Simulation summary

L10 CoNi, started as Cmmm; PET-OMat-S (machine-learned potential); heat of formation: 0.0 eV per atom
NaCl-type strontium oxide; HSE06; Debye temperature from elastic wave velocities: 439.4 K; vs experiment: Debye temperature = 438.5 K (rock salt, 296 K, from elastic constants, Hill average of single-crystal elastic constants, ultrasonic pulse)
AuCu2Mg (I-4m2); PBEsol; C13: 109.0 GPa; C33: 157.8 GPa; C44: 63.72 GPa; VRH Poisson's ratio: 0.360
MoS4Tl4 (#215); r2SCAN (remark: doubtful; without LO-TO splitting); highest Γ-point phonon frequency: 360 cm^-1